At the one-shot HSE06 on r2SCAN+rVV10 orbitals and geometries level, a free-standing (100) film of 5 cation layers cut from antipolar orthorhombic (Pbca) Hf0.5Zr0.5O2 (indexed on a 10.0 × 5.2 × 5.1 Å cell, Hf and Zr in alternate planes, bare) (remark: not checked against measurements) shows a surface energy σ (mean of both faces) of 1.9 J/m2, an energy above the bulk monoclinic (P21/c) polymorph of 692.4 meV per cation and a polymorph energy of the bulk from which the slab was cut, measured from the monoclinic (P21/c) bulk of 54.8 meV per cation.

At the PBEsol + Boltzmann transport with a constant mean free path level, β-WB (r2SCAN-relaxed structure, c < a < b) (remark: the same calculation in r2SCAN missed its lab check) shows an apparent charge-carrier density from the modulus of the mean Hall constant at 295 K of 6.45 ×10²² cm⁻³ and a μH/λ at 295 K (mean free path λ in nm) of 1.38 cm2/V·s.